Computed values

At the hybrid DFT (HSE06) level, KFeO3 (R-3) shows a calculated smallest direct gap of 2.437 eV and a largest spin moment on one atom of 2.882 μB.
According to hybrid DFT (HSE06), Hf4ZrSnN8 (Amm2) has a calculated smallest direct gap of 1.406 eV.
According to DFT (r2SCAN), CsIrS2 (R3m) has a calculated smallest direct gap of 1.710 eV.
According to GLLB-SC, Mg2Cd5STe6 (Cm) has a calculated smallest direct gap of 1.833 eV.
At the hybrid DFT (HSE06) level, double perovskite NaLa2TaO6 (-1% biaxial strain in the (001) plane) shows a calculated smallest direct gap of 5.897 eV, an energy relative to the unstrained cell of 1.975 meV/atom and a mean in-plane stress, positive in tension of -2.121 GPa.
According to hybrid DFT (HSE06), MgHg2Be2Te5 (R3m) (at 2 GPa) has a calculated smallest direct gap of 1.459 eV.
According to r²SCANh, In2Al2STe3 (P3m1) (-1% biaxial strain in the (0001) plane) has a calculated smallest direct gap of 1.495 eV.
According to hybrid DFT (HSE06), Ga3Al2As4Sb (Cm) (on the lattice of Ga3Al2P4Sb) has a calculated smallest direct gap of 1.844 eV.
According to DFT (r2SCAN), Sb3Cl14Br (I4/m) has a calculated smallest direct gap of 1.027 eV.
At the hybrid DFT (HSE06) level, Cd2Zn8Se3STe6 (Pm) shows a calculated smallest direct gap of 1.020 eV.
According to DFT-PBEsol, Al6Si5 (R-3c) (+2% uniaxial strain along [0001]) has a calculated smallest direct gap of 0.706 eV.
At the DD-r²SCANH level, BaBi2HfO6 (R3) (+2.25% shear strain between [0001] and [1-100]) shows a calculated smallest direct gap of 4.647 eV.
According to hybrid DFT (HSE06), Ca4Mg4Si3Ge (I4mm) (+1.5% biaxial strain in the (001) plane) has a calculated smallest direct gap of 0.478 eV, an energy relative to the unstrained cell of 3.565 meV/atom and a mean in-plane stress, positive in tension of 1.448 GPa.
According to HSE06+D3, CH3SiNO (Pnma) (+2% biaxial strain in the (001) plane) has a calculated smallest direct gap of 7.207 eV, an energy relative to the unstrained cell of 0.319 meV/atom and a mean in-plane stress, positive in tension of 0.230 GPa.
At the PBEsol+D3 level, ZnMg4Se2Te3 (C2/m) shows a calculated smallest direct gap of 0.876 eV.
According to hybrid DFT (HSE06), Pb4Sn3S7 (R3m) has a calculated smallest direct gap of 0.312 eV.